Calculated properties

| Compound | System | Method | Remark | Hf 4f7/2 relative binding energy (substrate line set to zero) [eV] |
|---|---|---|---|---|
| bare, unpassivated (-111) surface of the monoclinic polymorph of HfO2 | surface Hf atom (bonded to 6 O, and to F of the adsorbate; 1.0 Å below the adsorbate-free surface's top heavy atom; one of 3 alike) beside reacted NF3 (split into NO (with O from the slab, with no bond to the surface) and 3 × F (on Hf)), adsorbed at an areal density of 0.76/nm² | HSE06 ΔSCF on r2SCAN+rVV10 geometries | its lab check passed, but had no case like this; other products may be lower; less sure for a transition metal in a compound | 0.17 |